Within PBEsol + Landauer transport, N solute at the Σ9 (114)[11̄0] STGB in bcc W (interstitial dopant, areal concentration 2.35×10¹⁸ m⁻²) (remark: the same calculation in r2SCAN missed its lab check on pure metals' clean boundaries; the functionals differ widely on the added resistance; may not be converged) is found to have an impurity-induced excess boundary resistance (resistance × area) of 0.13 fΩ m², an ASR (area-specific resistance) of 1.35 fΩ m², a R̄ of 56.3 % and a G/A (Landauer) of 0.4159 ×10¹⁵ S/m².